First-principles data

ferroelectric NbLiO$_3$ | r2SCAN | computed lowest direct band-gap energy E$_{dir}$: 3.869 eV; vs measured: smallest direct gap 4.3 eV (single crystal, 298 K, direct transition)